wurtzite gallium(III) nitride (P6₃mc), Al–Si defect pair (AlGa–SiGa), charge +1, Cs symmetry, local vibrational mode: the 8th highest of 9 found about its light atoms, in a phonon gap by DFT (r2SCAN) (remark: further local modes may be missing) -> share of the mode's kinetic energy (on the defect's Al) 0.43, share of the mode's kinetic energy (on the defect's Si) 0.07, share of the mode's kinetic energy (on an N 1.88 Å from the defect's Al) 0.05, share of the mode's kinetic energy (on an N 1.90 Å from the defect's Al) 0.04, angle of the motion from the c axis (for the defect's Al) 47 degrees